Computed values

With DFT-HSE06, we obtain for the Li_Hf defect in baddeleyite-type hafnium oxide (net spin moment: 0 μB for charge -1, 1 μB for charge -2, metastable defect configuration for charge -2) (remark: one charge is never the lowest (negative U); one vibration describes it poorly; from an extrapolated curve; such values missed their lab check) a Huang–Rhys factor for lattice relaxation after the charge-state change -2 → -1, evaluated in charge state -1 of 31. With DFT-r2SCAN, we obtain for B on Si's site next to a vacancy of O in alpha-quartz SiO2 [P3221] (net spin 0 μB at charge +1 and 1 μB at charge 0, in a metastable form at charge 0) (remark: one vibration describes it poorly; such values missed their lab check) a Huang–Rhys factor for lattice relaxation after the charge-state change 0 → +1, evaluated in charge state +1 of 82, an accepting-mode phonon energy ħΩ for charge state +1, along the +1/0 configuration coordinate of 32 meV, an accepting-mode phonon energy ħΩ for charge state 0, along the +1/0 configuration coordinate of 18 meV and a free-to-bound emission linewidth at 0 K (hole capture in charge state 0) of 0.54 eV.